Calculated properties

[r2SCAN] hexagonal WC (tungsten carbide) (P-6m2), Cd_{C}: Bader charge on Cd = -0.25 e, μ(Cd) = 0 Bohr magnetons, defect relaxation volume = 16.8 Å³, shortest Cd-W interatomic distance = 2.41 Å, shortest Cd-C interatomic distance = 2.85 Å
[r2SCAN] CdTe (cadmium telluride), Pb_{Cd}, charge 0, atom: Cd with 4 Te at 2.83 to 2.84 Å, 4.7 Å from the defect: Cd Bader charge q (ground state) = 0.59 e, Δq_Bader(Cd) relative to the pristine bulk = -0.01 e
[r2SCAN+rVV10] h-BN monolayer, free-standing, with a 21.8° tilt grain boundary of 5- and 7-membered rings with like-atom N-N bonds, and one Cd atom, deposited from above, final relaxed position: Bader charge on the Cd atom = 0.04 e, Cd magnetic moment (Hirshfeld) = 0.00 Bohr magnetons, net spin moment = 0.0 Bohr magnetons, nearest-neighbor Cd–B distance = 3.44 Å, nearest-neighbor Cd–N distance = 3.46 Å
[r2SCAN] hexagonal Ru (ruthenium metal) (P63/mmc), cleavage along a (0001) plane doped with Cd at Ru sites, 1 Cd per 4 primitive in-plane unit cells (planar density 3.95 × 10¹⁴ cm⁻²), electrically neutral cell, fracture plane between layers 2.13 Å apart, Cd inside the crystal before fracture (remark: r2SCAN probably overstates the clean faces' magnetism): Bader charge on Cd = 0.30 e, shortest Cd-Ru interatomic distance = 2.704 Å, expansion perpendicular to the sheet = 0.09 Å
[r2SCAN] trigonal W2C (tungsten semicarbide) (P-31m), interstitial cadmium diffusion: net atomic charge of Cd from Bader analysis, lowest-energy state = 0.14 e, local magnetic moment on Cd in the most stable configuration = 0 Bohr magnetons, ground-state relaxation volume = 17.2 Å³, d_min(Cd-C) in the lowest-energy configuration = 2.34 Å, d_min(Cd-W) in the lowest-energy configuration = 2.55 Å